compound; case; method; remark; reaction energy without zero-point or thermal corrections [eV]; ΔG at 200 °C with each gas at 1 bar [eV]; ΔG at 300 °C with each gas at 1 bar [eV]; ΔG at 400 °C with each gas at 1 bar [eV]
the reaction MoCl4(g) + 4 SiH(CH3)3(g) → Mo(s) + 4 SiCl(CH3)3(g) + 2 H2(g); -; rev-vdW-DF2; this method missed its lab check, putting depositions too far uphill; -3.64; -3.94; -3.99; -4.05
reaction Ru(EtCp)(dmpd)(g) + 6 HCHO(g) → Ru(s) + 7 C2H2(g) + 6 CO(g) + 9 H2(g); dmpd: 2,4-dimethylpentadienyl; optB88-vdW//rev-vdW-DF2; this method missed its lab check, putting depositions too far uphill; 19.13; 6.53; 4.39; 2.21
reaction 1/2 [RhCl3]2(g) + 3/4 Si2H6(g) → Rh(s) + 3/2 SiCl2(g) + 9/4 H2(g); -; r2SCAN+rVV10//rev-vdW-DF2; this method missed its lab check, putting depositions too far uphill; -1.59; -3.19; -3.49; -3.79